First-principles data

We ran transition-state theory on r2SCAN+rVV10 on the reaction Ge-S + H2 → Ge-H + H-S of one molecule with one Ge-S bond in amorphous GeS2 network (at one 2.14 Å bond picked for a low product, with the attacked Ge bonded to 3 S, and the leaving S to 2 Ge at an angle of 104° to the bond) (remark: not checked against measurements; a learned potential made the glass; may be several orders of magnitude too high; the attacked bond doesn't fully break; no tunnelling or back reaction) and found that its log10 of the rate constant in s⁻¹ (once the molecule is beside the bond, 25 °C) is -11.1 and its log10 of the rate per bond in s⁻¹ (in equilibrium with the gas at 1 bar, 25 °C) is -12.7.

We ran transition-state theory on r2SCAN+rVV10 on the reaction La-O + CH3OH → La-OCH3 + H-O of one molecule with one La-O bond in amorphous La2Si2O7 network (at one 2.74 Å bond picked as typical, with the attacked La bonded to 7 O, and the leaving O to 4 La at angles of 94°, 105° and 133° to the bond) (remark: not checked against measurements; a learned potential made the glass; other bonds change too; the search is unsure in glasses with a metal; no tunnelling or back reaction) and found that its log10 of the rate constant in s⁻¹ (once the molecule is beside the bond, 400 °C) is 11.4, its log10 of the rate per bond in s⁻¹ (in equilibrium with the gas at 1 bar, 400 °C) is -10.2, its log10 of the rate constant in s⁻¹ (once the molecule is beside the bond, 900 °C) is 12.2 and its log10 of the rate per bond in s⁻¹ (in equilibrium with the gas at 1 bar, 900 °C) is -4.6.

When O ingress at the Si-terminated (011) face of PtSi (axes b < a < c, 1.3 O atoms/nm², from its most stable site on the surface to that up to 2.37 Å deep) is calculated with rev-vdW-DF2 + harmonic transition-state theory (remark: not checked against measurements; metastable, as a structure with a displaced host atom lies lower; the saddle leads to a state with a displaced host atom), the log10 of the rate constant in s⁻¹ (200 °C) is -15.6, the log10 of the rate constant in s⁻¹ (300 °C) is -10.8 and the log10 of the rate constant in s⁻¹ (400 °C) is -7.4.

When the reaction Si-H + HCl → Si-Cl + H2 of one molecule with one Si-H bond in a-SiCN:H with 21 at.% H (modeled as Si46N32C26H28) (at one 1.49 Å bond picked for a low transition state, with the attacked Si bonded to 1 H and 3 C, and the leaving H to 1 Si) is calculated with transition-state theory on r2SCAN+rVV10 (remark: not checked against measurements; the glass is a bond-switching model; this glass's gap and easiest reactions may be those of defects; no tunnelling or back reaction), the log10 of the rate constant in s⁻¹ (once the molecule is beside the bond, 400 °C) is 5.5, the log10 of the rate per bond in s⁻¹ (in equilibrium with the gas at 1 bar, 400 °C) is 0.1, the log10 of the rate constant in s⁻¹ (once the molecule is beside the bond, 900 °C) is 8.6 and the log10 of the rate per bond in s⁻¹ (in equilibrium with the gas at 1 bar, 900 °C) is 2.8.

When inward diffusion of F at the Ni/Si-terminated NiSi(010) surface (axes b < a < c, 1.7 F atoms/nm², from its most stable site on the surface to that up to 2.15 Å deep) is calculated with rev-vdW-DF2 + harmonic transition-state theory (remark: not checked against measurements; rough, as the saddle is mainly a motion of other atoms; the saddle leads to a state with a displaced host atom), the log10 of the rate constant in s⁻¹ (200 °C) is -28.7, the log10 of the rate constant in s⁻¹ (300 °C) is -21.5 and the log10 of the rate constant in s⁻¹ (400 °C) is -16.4.

We ran BEEF-vdW + harmonic transition-state theory on rescaled rev-vdW-DF2 geometries and vibrations on outward transport of fluorine atoms at the NiAl (100) facet terminated by aluminum (1.5 F atoms/nm², from its most stable site up to 2.15 Å deep to that on the surface) (remark: not checked against measurements) and found that its log10 of the rate constant in s⁻¹ (200 °C) is 7.2, its log10 of the rate constant in s⁻¹ (300 °C) is 8.2 and its log10 of the rate constant in s⁻¹ (400 °C) is 8.9.

We ran BEEF-vdW + harmonic transition-state theory on rescaled rev-vdW-DF2 geometries and vibrations on F out-diffusion at the Al-terminated θ-CuAl2(001) surface (1.4 F atoms/nm², from its most stable site up to 2.15 Å deep to that on the surface) (remark: not checked against measurements) and found that its log10 of the rate constant in s⁻¹ (200 °C) is 6.5, its log10 of the rate constant in s⁻¹ (300 °C) is 7.7 and its log10 of the rate constant in s⁻¹ (400 °C) is 8.5.

We ran transition-state theory on r2SCAN+rVV10 on the reaction Si-CH3 + HBr → Si-Br + CH4 of one molecule with one Si-CH3 bond in organosilicate glass (SiCOH) with CH3/Si = 1/3 (Si30C10O55H30 model) (at one 1.83 Å bond picked as typical, with the attacked Si bonded to 3 O and 1 C, and the leaving C to 3 H and 1 Si at angles of 110°, 110° and 112° to the bond) (remark: not checked against measurements; the glass is a bond-switching model; may be several orders of magnitude too high; no tunnelling or back reaction) and found that its log10 of the rate constant in s⁻¹ (once the molecule is beside the bond, 25 °C) is -13.9 and its log10 of the rate per bond in s⁻¹ (in equilibrium with the gas at 1 bar, 25 °C) is -23.5.

When outward diffusion of O at the stepped Ru(10-15) surface (the most weakly bound atom of an adsorbed layer of 4.9 O atoms/nm² (5 per cell), with the others left on the surface, from its most stable site up to 2.15 Å deep to that on the surface) is calculated with r2SCAN+rVV10 + harmonic transition-state theory on rescaled rev-vdW-DF2 geometries and vibrations (remark: not checked against measurements), the log10 of the rate constant in s⁻¹ (200 °C) is 12.1, the log10 of the rate constant in s⁻¹ (300 °C) is 12.2 and the log10 of the rate constant in s⁻¹ (400 °C) is 12.3.

When near-surface diffusion of O away from the bulk in Al/Ru-terminated RuAl(110) (the most weakly bound atom of an adsorbed layer of 5.3 O atoms/nm² (4 per cell), with the others left on the surface, from its most stable site 2.15 to 4.3 Å deep to that up to 2.15 Å deep) is calculated with RPBE + harmonic transition-state theory on rescaled rev-vdW-DF2 geometries and vibrations (remark: not checked against measurements), the log10 of the rate constant in s⁻¹ (200 °C) is 1.9, the log10 of the rate constant in s⁻¹ (300 °C) is 3.9 and the log10 of the rate constant in s⁻¹ (400 °C) is 5.2.

When inward diffusion of Cl at the Si-terminated NbSi2(10-12) surface (1.0 Cl atoms/nm², from its most stable site on the surface to that up to 2.15 Å deep) is calculated with r2SCAN+rVV10 + harmonic transition-state theory on rescaled rev-vdW-DF2 geometries and vibrations (remark: not checked against measurements; a host atom moved far off its site; a lower route may have been missed; rough, as the saddle is mainly a motion of other atoms), the log10 of the rate constant in s⁻¹ (200 °C) is -63.8, the log10 of the rate constant in s⁻¹ (300 °C) is -50.5 and the log10 of the rate constant in s⁻¹ (400 °C) is -41.2.

We ran transition-state theory on r2SCAN+rVV10 on the reaction Si-O + H2 → Si-H + H-O of one molecule with one Si-O bond in a-SiO2 (normal density, bond-switching model) (at one 1.64 Å bond picked for a low transition state, with the attacked Si bonded to 4 O, and the leaving O to 2 Si at an angle of 129° to the bond) (remark: not checked against measurements; the glass is a bond-switching model; may be several orders of magnitude too high; no tunnelling or back reaction) and found that its log10 of the rate constant in s⁻¹ (once the molecule is beside the bond, 25 °C) is -24.4 and its log10 of the rate per bond in s⁻¹ (in equilibrium with the gas at 1 bar, 25 °C) is -28.0.

We ran RPBE + harmonic transition-state theory on rescaled rev-vdW-DF2 geometries and vibrations on F out-diffusion at the stepped Ir(211) surface (the most weakly bound atom of an adsorbed layer of 9.6 F atoms/nm² (7 per cell), with the others left on the surface, from its most stable site 2.15 to 4.3 Å deep to that up to 2.15 Å deep) (remark: not checked against measurements; the saddle leads to a state with a displaced host atom) and found that its log10 of the rate constant in s⁻¹ (200 °C) is 13.0, its log10 of the rate constant in s⁻¹ (300 °C) is 13.1 and its log10 of the rate constant in s⁻¹ (400 °C) is 13.1.

We ran transition-state theory on r2SCAN+rVV10 on the reaction Zn-O + NH3 → Zn-NH2 + H-O of one molecule with one Zn-O bond in amorphous ZnSnO3 network (at one 1.92 Å bond picked for a low transition state, with the attacked Zn bonded to 4 O, and the leaving O to 2 Zn and 1 Sn at angles of 123° and 125° to the bond) (remark: not checked against measurements; a learned potential made the glass; other bonds change too; may be several orders of magnitude too high; the search is unsure in glasses with a metal; includes the molecule's move from another atom, where it may react more easily; rough, as the saddle's unstable mode wasn't resolved; the attacked bond doesn't fully break; no tunnelling or back reaction) and found that its log10 of the rate constant in s⁻¹ (once the molecule is beside the bond, 25 °C) is 1.5.

We ran RPBE + harmonic transition-state theory on rescaled rev-vdW-DF2 geometries and vibrations on inward diffusion of B at the Si-terminated MnP-type RhSi(011) surface (axes b < a < c, 1.3 B atoms/nm², from its most stable site up to 2.15 Å deep to that 2.15 to 4.3 Å deep) (remark: not checked against measurements; metastable, as a structure with a displaced host atom lies lower) and found that its log10 of the rate constant in s⁻¹ (200 °C) is -1.0, its log10 of the rate constant in s⁻¹ (300 °C) is 1.4 and its log10 of the rate constant in s⁻¹ (400 °C) is 3.1.

We ran r2SCAN+rVV10 + harmonic transition-state theory on rescaled rev-vdW-DF2 geometries and vibrations on inward diffusion of N at the stepped Rh(211) surface (1.4 N atoms/nm², from its most stable site on the surface to that up to 2.15 Å deep) (remark: the same calculation in rev-vdW-DF2 missed its lab check; the slab may have a lower magnetic state) and found that its log10 of the rate constant in s⁻¹ (200 °C) is -3.9, its log10 of the rate constant in s⁻¹ (300 °C) is -0.9 and its log10 of the rate constant in s⁻¹ (400 °C) is 1.1.

When outward transport of fluorine atoms at the Al3Ti (110) facet terminated by aluminum (1.4 F atoms/nm², from its most stable site 2.15 to 5 Å deep to that up to 2.15 Å deep) is calculated with rev-vdW-DF2 + harmonic transition-state theory (remark: not checked against measurements; almost no barrier, so only a formal rate), the log10 of the rate constant in s⁻¹ (200 °C) is 12.6, the log10 of the rate constant in s⁻¹ (300 °C) is 12.7 and the log10 of the rate constant in s⁻¹ (400 °C) is 12.7.

When inward hopping of H at the Mo (100) facet (the most weakly bound atom of an adsorbed layer of 10.1 H atoms/nm² (8 per cell), with the others left on the surface, from its most stable site up to 2.15 Å deep to that 2.15 to 4.3 Å deep, no tunneling) is calculated with r2SCAN+rVV10 + harmonic transition-state theory on rescaled rev-vdW-DF2 geometries and vibrations (remark: not checked against measurements), the log10 of the rate constant in s⁻¹ (200 °C) is 8.6, the log10 of the rate constant in s⁻¹ (300 °C) is 9.4 and the log10 of the rate constant in s⁻¹ (400 °C) is 10.0.

We ran transition-state theory on r2SCAN+rVV10 on the reaction In-O + H2 → In-H + H-O of one molecule with one In-O bond in amorphous In2O3 (at one 2.24 Å bond picked as typical, with the attacked In bonded to 6 O, and the leaving O to 4 In at angles of 97°, 99° and 111° to the bond) (remark: not checked against measurements; a learned potential made the glass; may be several orders of magnitude too high; the search is unsure in glasses with a metal; reducing the cations instead may be far more favourable; no tunnelling or back reaction) and found that its log10 of the rate constant in s⁻¹ (once the molecule is beside the bond, 25 °C) is 7.0 and its log10 of the rate per bond in s⁻¹ (in equilibrium with the gas at 1 bar, 25 °C) is -25.1.

We ran transition-state theory on r2SCAN+rVV10 on the reaction Hf-O + NH3 → Hf-NH2 + H-O of one molecule with one Hf-O bond in amorphous Hf2Si2O5N2 network (at one 2.03 Å bond picked as typical, with the attacked Hf bonded to 5 O and 1 N, and the leaving O to 1 Si and 2 Hf at angles of 84° and 131° to the bond) (remark: not checked against measurements; a learned potential made the glass; other bonds change too; the search is unsure in glasses with a metal; includes the molecule's move from another atom, where it may react more easily; the attacked bond doesn't fully break; no tunnelling or back reaction) and found that its log10 of the rate constant in s⁻¹ (once the molecule is beside the bond, 400 °C) is 0.7 and its log10 of the rate constant in s⁻¹ (once the molecule is beside the bond, 900 °C) is 6.0.

When the reaction Si-O + CH3OH → Si-OCH3 + H-O of one molecule with one Si-O bond in P-doped silica glass (PSG, atomic P/Si = 1/8, Si32P4O74 supercell) (at one 1.61 Å bond picked as typical, with the attacked Si bonded to 4 O, and the leaving O to 2 Si at an angle of 132° to the bond) is calculated with transition-state theory on r2SCAN+rVV10 (remark: not checked against measurements; the glass is a bond-switching model; may be several orders of magnitude too high; no tunnelling or back reaction), the log10 of the rate constant in s⁻¹ (once the molecule is beside the bond, 25 °C) is -26.8 and the log10 of the rate per bond in s⁻¹ (in equilibrium with the gas at 1 bar, 25 °C) is -26.8.

When inward hopping of S at the Ti (0001) facet (1.9 S atoms/nm², from its most stable site on the surface to that up to 2.15 Å deep) is calculated with r2SCAN+rVV10 + harmonic transition-state theory on rescaled rev-vdW-DF2 geometries and vibrations (remark: not checked against measurements; magnetic, but relaxed without spin; a whole plane shifted sideways, so it may depend on the slab's size; rough, as the saddle is mainly a motion of other atoms), the log10 of the rate constant in s⁻¹ (200 °C) is -5.0, the log10 of the rate constant in s⁻¹ (300 °C) is -2.0 and the log10 of the rate constant in s⁻¹ (400 °C) is 0.2.

We ran BEEF-vdW + harmonic transition-state theory on rescaled rev-vdW-DF2 geometries and vibrations on inward hopping of O at the Pt (111) facet (the most weakly bound atom of an adsorbed layer of 4.2 O atoms/nm² (2 per cell), with the others left on the surface, from its most stable site on the surface to that up to 2.15 Å deep) (remark: not checked against measurements) and found that its log10 of the rate constant in s⁻¹ (200 °C) is -1.4, its log10 of the rate constant in s⁻¹ (300 °C) is 1.1 and its log10 of the rate constant in s⁻¹ (400 °C) is 2.8.

We ran transition-state theory on r2SCAN+rVV10 on the reaction Si-O + HBr → Si-Br + H-O of one molecule with one Si-O bond in amorphous silicon oxyfluoride (SiOF) whose F atomic fraction is 7% (represented by Si36F8O68) (at one 1.62 Å bond picked as typical, with the attacked Si bonded to 4 O, and the leaving O to 2 Si at an angle of 142° to the bond) (remark: not checked against measurements; the glass is a bond-switching model; may be several orders of magnitude too high; the highest of 2 saddles; no tunnelling or back reaction) and found that its log10 of the rate constant in s⁻¹ (once the molecule is beside the bond, 25 °C) is -25.1 and its log10 of the rate per bond in s⁻¹ (in equilibrium with the gas at 1 bar, 25 °C) is -25.4.